Task: estimate the SCAN result for TiSiO4 in Cmmm, no. 65 (remark: doubtful: it includes the strain energy of another functional's geometry).
Answer: formation energy -3.12 eV/atom

Task: estimate the GGA-PBEsol result for TiHfCN in P4/mmm, no. 123.
Answer: formation energy -1.44 eV/atom